DFT results

We ran r²SCAN+rVV10 with HSE06 band edges on the hexagonal boron nitride (0001)/cubic gallium phosphide (110) interface and found that its valence-band offset (BN minus GaP) is -1.30 eV and its conduction-band offset (BN minus GaP) is 2.01 eV.
When the orthorhombic indium monosulfide (101)/hexagonal gallium nitride (10-10) interface is calculated with r²SCAN+rVV10 with HSE06 band edges, the valence-band offset (InS minus GaN) is 0.967 eV and the conduction-band offset (InS minus GaN) is -0.345 eV.
When the cubic sodium chloride (100)/tetragonal copper gallium sulfide (110) interface, lattice match 2 is calculated with r²SCAN+rVV10 with HSE06 band edges, the valence-band offset (NaCl minus CuGaS2) is -2.90 eV and the conduction-band offset (NaCl minus CuGaS2) is 1.60 eV.
We ran r²SCAN+rVV10 with HSE06 band edges on the rhombohedral antimony triiodide (10-11)/tetragonal zinc fluoride (110) interface and found that its valence-band offset (SbI3 minus ZnF2) is 3.01 eV and its conduction-band offset (SbI3 minus ZnF2) is -0.959 eV.
We ran r²SCAN+rVV10 with HSE06 band edges on the cubic lithium bromide (100)/cubic lanthanum nitride (100) interface, lattice match 2 and found that its valence-band offset (LiBr minus LaN) is -3.19 eV and its conduction-band offset (LiBr minus LaN) is 2.30 eV.
We ran r²SCAN+rVV10 with HSE06 band edges on the cubic lead selenide (100)/silica (001) (I-42d) interface and found that its valence-band offset (PbSe minus SiO2) is 4.39 eV and its conduction-band offset (PbSe minus SiO2) is -3.12 eV.
We ran r²SCAN+rVV10 with HSE06 band edges on the monoclinic germanium disulfide (001)/tetragonal tin dioxide (110) interface and found that its valence-band offset (GeS2 minus SnO2) is 1.57 eV and its conduction-band offset (GeS2 minus SnO2) is 2.17 eV.
When the cubic cadmium fluoride (111)/monoclinic lutetium niobate (22-1) interface is calculated with r²SCAN+rVV10 with HSE06 band edges, the valence-band offset (CdF2 minus LuNbO4) is -2.14 eV and the conduction-band offset (CdF2 minus LuNbO4) is -2.12 eV.
When P-3m1 MgI2(0001) on P-6m2 GaSe(0001) is calculated with r²SCAN+rVV10 with HSE06 band edges, the valence-band offset (MgI2 minus GaSe) is -1.45 eV and the conduction-band offset (MgI2 minus GaSe) is 0.909 eV.
When the orthorhombic strontium stannate (010)/cubic calcium sulfide (100) interface is calculated with r²SCAN+rVV10 with HSE06 band edges, the valence-band offset (SrSnO3 minus CaS) is -1.78 eV and the conduction-band offset (SrSnO3 minus CaS) is -1.60 eV.
When the tetragonal calcium peroxide (001)/tetragonal tin dioxide (110) interface is calculated with r²SCAN+rVV10 with HSE06 band edges, the valence-band offset (CaO2 minus SnO2) is 2.01 eV and the conduction-band offset (CaO2 minus SnO2) is 4.27 eV.
When Cmc21 Si2N2O(110) on P42/mnm MgSb2O6(101) is calculated with r²SCAN+rVV10 with HSE06 band edges, the valence-band offset (Si2N2O minus MgSb2O6) is 1.36 eV and the conduction-band offset (Si2N2O minus MgSb2O6) is 4.74 eV.
When the cubic zinc selenide (110)/rhombohedral RbLuS2 (10-14) interface is calculated with r²SCAN+rVV10 with HSE06 band edges, the valence-band offset (ZnSe minus RbLuS2) is 0.131 eV and the conduction-band offset (ZnSe minus RbLuS2) is -0.760 eV.
When the cubic lithium bromide (110)/cubic copper tantalum sulfide (110) interface, lattice match 2 is calculated with r²SCAN+rVV10 with HSE06 band edges, the valence-band offset (LiBr minus Cu3TaS4) is -1.94 eV and the conduction-band offset (LiBr minus Cu3TaS4) is 1.35 eV.
We ran r²SCAN+rVV10 with HSE06 band edges on the hexagonal beryllium oxide (0001)A/rhombohedral lanthanum aluminate (0001) interface and found that its valence-band offset (BeO minus LaAlO3) is 0.461 eV and its conduction-band offset (BeO minus LaAlO3) is 4.81 eV.
We ran r²SCAN+rVV10 with HSE06 band edges on Fm-3m CaF2(111) on P-3m1 Pr2O3(0001), fit 3 (remark: 4f levels left out) and found that its valence-band offset (CaF2 minus Pr2O3) is -3.66 eV and its conduction-band offset (CaF2 minus Pr2O3) is 0.641 eV.
We ran r²SCAN+rVV10 with HSE06 band edges on the cubic copper(I) iodide (110)/cubic cuprous oxide (110) interface and found that its valence-band offset (CuI minus Cu2O) is 0.659 eV and its conduction-band offset (CuI minus Cu2O) is 1.26 eV.
When P63/mmc Na3P(0001) on F-43m InP(111)B is calculated with r²SCAN+rVV10 with HSE06 band edges, the valence-band offset (Na3P minus InP) is 0.579 eV and the conduction-band offset (Na3P minus InP) is 0.354 eV.
When Fm-3m PbS(110) on F-43m CdS(110), fit 2 is calculated with r²SCAN+rVV10 with HSE06 band edges, the valence-band offset (PbS minus CdS) is 1.43 eV and the conduction-band offset (PbS minus CdS) is -0.232 eV.
When the hexagonal aluminum nitride (10-10)/trigonal tellurium (10-10) interface is calculated with r²SCAN+rVV10 with HSE06 band edges, the valence-band offset (AlN minus Te) is -1.98 eV and the conduction-band offset (AlN minus Te) is 3.25 eV.
We ran r²SCAN+rVV10 with HSE06 band edges on P4/nmm Ba2OTe(001) on P41212 SiO2(100), fit 3 and found that its valence-band offset (Ba2OTe minus SiO2) is 2.85 eV and its conduction-band offset (Ba2OTe minus SiO2) is -2.29 eV.
When P63mc PbI2(0001) [4H polytype] on P-3m1 La2O2S(0001) is calculated with r²SCAN+rVV10 with HSE06 band edges, the valence-band offset (PbI2 minus La2O2S) is -0.854 eV and the conduction-band offset (PbI2 minus La2O2S) is -2.74 eV.
We ran r²SCAN+rVV10 with HSE06 band edges on P3121 AlPO4(0001) on P3121 GaPO4(0001) and found that its valence-band offset (AlPO4 minus GaPO4) is -0.00575 eV and its conduction-band offset (AlPO4 minus GaPO4) is 1.12 eV.
When F-43m ZnTe(110) on Fm-3m Li2Se(110) is calculated with r²SCAN+rVV10 with HSE06 band edges, the valence-band offset (ZnTe minus Li2Se) is 1.48 eV and the conduction-band offset (ZnTe minus Li2Se) is -0.164 eV.
We ran r²SCAN+rVV10 with HSE06 band edges on the cubic lead selenide (100)/cubic silicon (100) interface and found that its valence-band offset (PbSe minus Si) is 0.239 eV and its conduction-band offset (PbSe minus Si) is -0.566 eV.
We ran r²SCAN+rVV10 with HSE06 band edges on the cubic potassium telluride (110)/tetragonal gold(I) bromide (001) interface, lattice match 2 and found that its valence-band offset (K2Te minus AuBr) is 0.686 eV and its conduction-band offset (K2Te minus AuBr) is 0.964 eV.
When Pnma LaCrO3(100) on Pnma CaSnO3(100) is calculated with r²SCAN+rVV10 with HSE06 band edges, the valence-band offset (LaCrO3 minus CaSnO3) is 1.42 eV and the conduction-band offset (LaCrO3 minus CaSnO3) is 1.62 eV.
We ran r²SCAN+rVV10 with HSE06 band edges on the cubic magnesium silicide (111)/rhombohedral RbLaO2 (10-14) interface, lattice match 3 and found that its valence-band offset (Mg2Si minus RbLaO2) is 3.65 eV and its conduction-band offset (Mg2Si minus RbLaO2) is -0.554 eV.
When the cubic strontium sulfide (100)/rhombohedral gallium borate (10-11) interface is calculated with r²SCAN+rVV10 with HSE06 band edges, the valence-band offset (SrS minus GaBO3) is 2.29 eV and the conduction-band offset (SrS minus GaBO3) is -0.597 eV.
When the trigonal MgO2H2 (0001)/orthorhombic calcium scandate (100) interface is calculated with r²SCAN+rVV10 with HSE06 band edges, the valence-band offset (MgO2H2 minus CaSc2O4) is -1.14 eV and the conduction-band offset (MgO2H2 minus CaSc2O4) is 0.212 eV.
We ran r²SCAN+rVV10 with HSE06 band edges on the cubic gallium arsenide (111)A/trigonal BaMg2Sb2 (0001) interface, lattice match 2 and found that its valence-band offset (GaAs minus BaMg2Sb2) is 0.128 eV and its conduction-band offset (GaAs minus BaMg2Sb2) is 0.268 eV.
We ran r²SCAN+rVV10 with HSE06 band edges on F-43m SiGe(110) on I4/mmm Ba2ZrO4(001) and found that its valence-band offset (SiGe minus Ba2ZrO4) is 2.80 eV and its conduction-band offset (SiGe minus Ba2ZrO4) is -0.804 eV.